First-principles data

Calculations on SrZnMnF6 (P312) with r²SCAN+U and HSE06 yield a maximum polar-mode LO frequency ωLO of 463 cm⁻¹. Calculations on triclinic MnAgPO₄ (P1̄, triclinic) with r²SCAN+U and HSE06 yield a maximum polar-mode LO frequency ωLO of 1146 cm⁻¹. Calculations on monoclinic C₂H₄N₈O₂Zn (C2/c, monoclinic) with r²SCAN and r²SCAN+rVV10 yield a maximum polar-mode LO frequency ωLO of 3498 cm⁻¹. Calculations on trigonal TaHfLaO₆ (P3̄1c, trigonal) with DFT-r2SCAN yield a maximum polar-mode LO frequency ωLO of 687 cm⁻¹. Calculations on orthorhombic Ga₄Ba₅Te₄S₇ (Imm2, orthorhombic) with r²SCAN and r²SCAN+rVV10 yield a maximum polar-mode LO frequency ωLO of 393 cm⁻¹. With DFT-r2SCAN, we obtain for monoclinic MgH₂Se₂O₆ (P2₁/c, monoclinic) a maximum polar-mode LO frequency ωLO of 3045 cm⁻¹. Calculations on rhombohedral Pd₂CaSr₇O₁₂ (R32, rhombohedral) with DFT-r2SCAN yield a maximum polar-mode LO frequency ωLO of 585 cm⁻¹. Calculations on Pb2(SO4)F2 (C2/c) with DFT-r2SCAN yield a maximum polar-mode LO frequency ωLO of 1179 cm⁻¹. With r²SCAN+U and HSE06, we obtain for tetragonal CrInMgO₄ (P4₁22, tetragonal) a maximum polar-mode LO frequency ωLO of 727 cm⁻¹. Calculations on orthorhombic Fe₂SrOS₂ (Pmmn, orthorhombic) with r²SCAN and HSE06 yield a maximum polar-mode LO frequency ωLO of 688 cm⁻¹. Calculations on tetragonal La₂SrTe₄ (I4̄2d, tetragonal) with r²SCAN and r²SCAN+rVV10 yield a maximum polar-mode LO frequency ωLO of 166 cm⁻¹. Calculations on triclinic TiZrCa₂Ge₂O₁₀ (P1̄, triclinic) with DFT-r2SCAN yield a maximum polar-mode LO frequency ωLO of 861 cm⁻¹.